Co4CuGa5 [P4/mmm] | DFT-r2SCAN | ΔH_f -0.15 eV per atom